First-principles data

1. CeIr3B [Pm-3m]: PBEsol lowest optical phonon at the zone centre (negative if imaginary) 46.01 cm⁻¹
2. Sn$_{3}$SeTe$_{2}$ [P$\bar{3}$m1, No. 164]: r2SCAN lowest optical phonon at the zone centre (negative if imaginary) -61.28 cm⁻¹
3. BiCeTe [P4/nmm, No. 129]: PET-OMat-S (machine-learned potential) lowest optical phonon at the zone centre (negative if imaginary) 46.95 cm⁻¹
4. Ca$_{2}$SeF$_{2}$ [P$\bar{3}$m1, No. 164]: r2SCAN lowest optical phonon at the zone centre (negative if imaginary) 151.8 cm⁻¹, mean electronic relative permittivity 3.406, long-wavelength refractive index (mean over directions) 1.846, birefringence (extraordinary less ordinary index) -0.104
5. TiAgCa$_{4}$N$_{2}$ [Amm2, No. 38]: MACE-MPA-0 (machine-learned potential) lowest optical phonon at the zone centre (negative if imaginary) -33.63 cm⁻¹
6. Ni2Pd5 [C2/m]: EAM (force field) lowest optical phonon at the zone centre (negative if imaginary) 97.34 cm⁻¹
7. HfScAs [P4/nmm, No. 129]: PBEsol lowest optical phonon at the zone centre (negative if imaginary) 115.3 cm⁻¹
8. rutile MgF2 [P42/mnm], +1% biaxial strain in the (110) plane: r2SCAN lowest optical phonon at the zone centre (negative if imaginary) 90.99 cm⁻¹, mean electronic relative permittivity 1.949, long-wavelength refractive index (mean over directions) 1.396 [experimental value: unstrained MgF2 (rutile, P42/mnm): electronic permittivity = 1.9; unstrained MgF2 (tetragonal, P42/mnm): refractive index = 1.38 (anisotropic)]
9. K2TeCl4I2 [I4/mmm]: PET-OMat-S (machine-learned potential) lowest optical phonon at the zone centre (negative if imaginary) -50.81 cm⁻¹
10. Ta2RuGe2 [P4/mbm]: PBEsol lowest optical phonon at the zone centre (negative if imaginary) 63.15 cm⁻¹
11. Ga$_{4}$C$_{3}$ [R$\bar{3}$m, No. 166]: SevenNet-0 (machine-learned potential) lowest optical phonon at the zone centre (negative if imaginary) 78.75 cm⁻¹
12. PtNi$_{3}$Y$_{4}$ [P4/mmm, No. 123]: MACE-MPA-0 (machine-learned potential) lowest optical phonon at the zone centre (negative if imaginary) 47.88 cm⁻¹
13. Li2Ga3AlIn2 [Immm]: HSE06 lowest optical phonon at the zone centre (negative if imaginary) 37.22 cm⁻¹
14. Al2SeS [P-6m2]: PET-OMAD-S+D3(BJ) (machine-learned potential) lowest optical phonon at the zone centre (negative if imaginary) -91.07 cm⁻¹
15. Ta$_{3}$Hf$_{2}$W$_{3}$C$_{8}$ [P2/m, No. 10]: r2SCAN lowest optical phonon at the zone centre (negative if imaginary) -117.5 cm⁻¹
16. Pt2PSb2Cl [P21]: PET-OMat-S (machine-learned potential) lowest optical phonon at the zone centre (negative if imaginary) 23.54 cm⁻¹
17. Y$_{3}$PSb$_{2}$ [P$\bar{3}$m1, No. 164]: AM05 lowest optical phonon at the zone centre (negative if imaginary) 94.22 cm⁻¹
18. Al$_{3}$Y$_{6}$O$_{2}$ [I4/mmm, No. 139]: SevenNet-l3i5 (machine-learned potential) lowest optical phonon at the zone centre (negative if imaginary) 42.85 cm⁻¹
19. Ga$_{2}$ZnW [I$\bar{4}$m2, No. 119]: SevenNet-0 (machine-learned potential) lowest optical phonon at the zone centre (negative if imaginary) 51.56 cm⁻¹
20. TiNi2Ga [P4/mmm]: r2SCAN lowest optical phonon at the zone centre (negative if imaginary) 144.3 cm⁻¹
21. SnVTi$_{2}$ [Cmcm, No. 63]: MACE-MPA-0 (machine-learned potential) lowest optical phonon at the zone centre (negative if imaginary) 86.49 cm⁻¹
22. Sn3SiO8 [I-42m]: r2SCAN lowest optical phonon at the zone centre (negative if imaginary) -72.49 cm⁻¹, mean electronic relative permittivity 4.395, long-wavelength refractive index (mean over directions) 2.096
23. MnFe2 [Cmcm]: MEAM (force field) lowest optical phonon at the zone centre (negative if imaginary) 85.35 cm⁻¹
24. Ta4Ni3 [P6/mmm]: PBEsol lowest optical phonon at the zone centre (negative if imaginary) 94.98 cm⁻¹
25. In$_{8}$P$_{7}$Sb [P$\bar{4}$m2, No. 115]: GFN1-xTB (tight binding) lowest optical phonon at the zone centre (negative if imaginary) 29.06 cm⁻¹
26. Cu$_{4}$AuSr [P$\bar{6}$m2, No. 187]: PET-OMat-S (machine-learned potential) lowest optical phonon at the zone centre (negative if imaginary) 64.72 cm⁻¹
27. AlNi$_{3}$U$_{2}$ [P6$_{3}$/mmc, No. 194]: SevenNet-0 (machine-learned potential) lowest optical phonon at the zone centre (negative if imaginary) -57.75 cm⁻¹
28. MgHg4Se2Te3 [C2/m]: SevenNet-0 (machine-learned potential) lowest optical phonon at the zone centre (negative if imaginary) -44.15 cm⁻¹
29. MnPd$_{8}$ [I4/mmm, No. 139]: PBEsol lowest optical phonon at the zone centre (negative if imaginary) 122.3 cm⁻¹
30. Co$_{5}$CrTi$_{6}$ [Cmmm, No. 65]: MACE-MPA-0 (machine-learned potential) lowest optical phonon at the zone centre (negative if imaginary) 121.9 cm⁻¹
31. CdPb$_{6}$S$_{7}$ [I4/mmm, No. 139]: PET-OMat-S (machine-learned potential) lowest optical phonon at the zone centre (negative if imaginary) -72.86 cm⁻¹
32. MnFe2MgN [P4/mmm]: LDA (remark: doubtful) lowest optical phonon at the zone centre (negative if imaginary) 145.4 cm⁻¹